Calculated properties

Mn₂FePtNi₁₂ [Pmmm]
functional: MACE-MPA-0 (machine-learned potential)
volume: 11.6 Å³/atom

ZrTi₃Si₄ [Cc]
functional: PET-MAD-S 1.6 (machine-learned potential)
shear modulus (Hill average): 92.34 GPa
Young's modulus (Hill average): 225.8 GPa
Poisson's ratio (Hill average): 0.223
longitudinal speed of sound in a polycrystal: 7.481 km/s
transverse speed of sound in a polycrystal: 4.469 km/s
elastic Debye temperature: 589.5 K